formula	symmetry	system	method	remark	result	experimental value
Be$_{4}$AsPI$_{2}$	I$\bar{4}$2m	-	r2SCAN+rVV10	-	formation energy -0.29 eV/atom	-
Li$_{5}$InTe$_{3}$	Cmcm	neutral Te vacancy	r2SCAN+rVV10	-	change of the net moment by a vacancy 0.00 μB	-
Ir$_{2}$AgP$_{2}$Br	I4/mmm	-	r2SCAN	-	formation energy -0.48 eV/atom	-
CrNb4V2SiO20	P-4	-	r2SCAN+rVV10	-	volume 12.5 Å³/atom	-
Mg$_{13}$Mn$_{17}$O$_{48}$	P$\bar{1}$	-	r2SCAN+U	-	energy above competing phases 38 meV/atom	-
Ti$_{16}$Ge$_{8}$O$_{47}$Te	P1	-	HSE06	-	formation energy -2.61 eV/atom	-
Ca$_{2}$SiSe$_{4}$	Fd$\bar{3}$m	-	DD-r2SCANH with spin-orbit coupling	-	calculated band gap 1.20 eV	-
ScO(NO$_{3}$)	Cmme	-	rev-vdW-DF2	-	magnetic moment 0.00 μB/atom	-
MnAs	Fm$\bar{3}$m	-	r2SCAN	-	magnetic moment 1.99 μB/atom	MnAs (phase not stated): saturation moment per atom = 1.7 μB (extrapolated to 50 at.% As and 0 K)
SnSi9	P21	(001) surface	r2SCAN	-	surface energy 1.31 J/m2	-
Al$_{4}$TaN$_{5}$ (11$\bar{2}$0) surface	P3m1	-	r2SCAN	-	ionization potential 4.00 eV	-
LiZnScO$_{3}$	Pnma	-	r2SCAN+rVV10	-	formation energy -2.70 eV/atom	-
NaBiS$_{2}$	Fd$\bar{3}$m	-	r2SCAN+rVV10	-	density 5.26 g/cm³; energy above competing phases -96 meV/atom; cohesive energy 3.34 eV/atom	-
Ru$_{2}$Pt	R$\bar{3}$m	-	r2SCAN	-	formation energy 0.00 eV/atom	-
MoTe$_{2}$O$_{7}$	P$\bar{1}$	-	r2SCAN+rVV10	-	magnetic moment 0.00 μB/atom	-
RbBa$_{2}$Sr$_{2}$Ca$_{2}$H$_{5}$S$_{4}$ (010) surface	Ccce	-	r2SCAN	-	surface energy 0.35 J/m2	-
Cu2Zn3Ga2	Ibam	-	r2SCAN	-	magnetic moment 0.00 μB/atom	-
Sr$_{3}$In$_{2}$O$_{6}$	R$\bar{3}$c	-	r2SCAN	-	bulk modulus 103 GPa	-
InGaN$_{2}$	Pmc2$_{1}$	-	r2SCAN	-	formation energy -0.34 eV/atom	-
Ti2Al2C	P-3m1	-	r2SCAN+rVV10	-	bulk modulus 134 GPa	-
WGa3	Immm	(112) surface	r2SCAN	-	surface energy 0.51 J/m2	-
Ca$_{6}$Zr$_{7}$Tc(BO$_{3}$)$_{14}$	R$\bar{3}$	-	r2SCAN	-	formation energy -3.04 eV/atom	-
Au3Ti6N4	R3m	-	r2SCAN	-	formation energy -1.32 eV/atom	-
CdP$_{2}$O$_{6}$N$_{2}$H$_{6}$ (21$\bar{3}$0) surface	P3	-	r2SCAN+D4	-	surface energy 0.75 J/m2	-
Ir$_{2}$ReO$_{6}$ (112) surface	P4$_{2}$/mnm	-	r2SCAN	-	work function 6.13 eV	-
Pd$_{3}$Tl	Pmm2	-	r2SCAN	-	formation energy -0.20 eV/atom	-
Ru$_{3}$IrGa$_{3}$Si$_{2}$	I4mm	-	r2SCAN	the magnetic order is undecided	largest atomic moment 0.25 μB; magnetisation 0.00 T; size of the spin polarisation at Fermi level 0.00 %; lead of parallel spins over the best other order -1 meV per magnetic atom	-
Na$_{2}$BiNbO$_{6}$	R3	-	r2SCAN	-	calculated band gap 2.04 eV	-
Sr5(AsO4)3F	P63/m	carriers: electrons	HSE06 with spin-orbit coupling where it matters, over all directions	-	electron effective mass 0.46 m_e	-
Rh$_{3}$GaAs$_{2}$ (001) surface	P2$_{1}$/m	-	r2SCAN	on the second side of (001), next to Rh	barrier to splitting gaseous CH4 in r2SCAN 0.70 eV; barrier to splitting adsorbed CH4 in r2SCAN 0.77 eV; transition-state energy for splitting CH4 in r2SCAN 0.70 eV; energy of CH4's fragments side by side in r2SCAN 0.44 eV	-
CsCl-type CaPd	Pm$\bar{3}$m	-	r2SCAN	-	volume 21.5 Å³/atom	-
U3Hf6P10	P1	-	r2SCAN	-	formation energy -1.32 eV/atom	-